Calculated properties

Calculations on one impact of a neutral 50 eV Ar atom on clean (100) surface of MgO (normally incident, impact parameters 0.62 Å (O, at the top) and 1.48 Å (Mg, at the top), 0 K, depth zero at the highest host atom, positive inward, negative outward) with r2SCAN molecular dynamics (remark: one trajectory, not a mean) yield a shortest projectile–atom distance in the 24.6 fs snapshot of 1.64 Å, a shortest projectile–atom distance in the 33.9 fs snapshot of 2.11 Å, a shortest projectile–atom distance in the 88.4 fs snapshot of 2.43 Å, a shortest projectile–atom distance in the 148.2 fs snapshot of 2.40 Å, a shortest projectile–atom distance in the 192.1 fs snapshot of 2.95 Å and a shortest projectile–atom distance in the 264.1 fs snapshot of 4.28 Å.

With PBEsol on HSE06 geometries, we obtain for the complex formed by Al replacing Hf and Ta replacing Hf (Al$_{Hf}$–Ta$_{Hf}$) in HfO$_2$ (Pca2$_1$) (charge -1, spin 1/2, about C1 symmetry, nucleus: O with 1 Ta at 2.11 Å and 3 Hf at 2.12 to 2.26 Å, 2.11 Å from the atom with the most spin) (remark: the electron may be partly the host's own; the sign means little, as η is near 1) an eQV_zz/h at the ¹⁷O nucleus of -0.92 MHz.

Calculations on the complex formed by Ti replacing Sc and a Sc vacancy (Ti$_{Sc}$–V$_{Sc}$) in cubic Sc$_2$O$_3$ (Ia-3) (at the energy minimum of the migration path) with r2SCAN (remark: a rival form or path lies close; not checked against measurements) yield a relaxation volume ΔV$_{rel}$ of the -2 charge state, Fermi energy at the valence band edge of 1.8 Å3 and a trace of the relaxation volume tensor for q = -2, E$_F$ at the CBM of -0.8 Å3.

Calculations on the reaction GaCl3(g) → GaCl2* + Cl* (dissociative adsorption; GaCl2 goes to the Sb atom and Cl to the Al atom) at two bonded surface atoms (bare Al and bare Sb) on clean (110) surface of AlSb (1.61 nm² surface cell) with transition-state theory on ωB97M-V//r2SCAN+rVV10 (remark: r2SCAN+rVV10 missed its lab check on barriers; the saddle may be that of another motion) yield a log10[k(400 °C)/s⁻¹], starting from the adsorbed state of 9.2, a log10[k(550 °C)/s⁻¹], starting from the adsorbed state of 9.9 and a log10[k(700 °C)/s⁻¹], starting from the adsorbed state of 10.4.